{"formula": "SiCl3 adsorbed on the W(110) surface", "xc": "rev-vdW-DF2", "remark": "some starts fell apart, so it may be short-lived", "minimum bond length from adsorbed-species chlorine to surface tungsten [Å]": 2.60, "minimum bond length from adsorbed-species silicon to surface tungsten [Å]": 2.45, "longest Cl–Si bond in the adsorbed species [Å]": 2.23}